Simulation summary

HSE06 (relaxed in HSE06) predicts that a substitutional fluorine impurity (F_O) in low-density (4.75 g cm⁻³) amorphous InGaZnO4 (O site, d(Ga–O) = 1.83, 1.85 Å and d(Zn–O) = 1.90 Å in the defect-free cell) (remark: a learned potential made the glass; not checked against measurements; one site in one model) has an O vacancy filling energy relative to ½F2 (q = 0 empty, q = +1 filled, EF at the CBM, negative if exothermic) of -4.21 eV and an O vacancy filling energy relative to ½F2 (q = +2 empty, q = +1 filled, EF at the CBM, negative if exothermic) of -5.00 eV.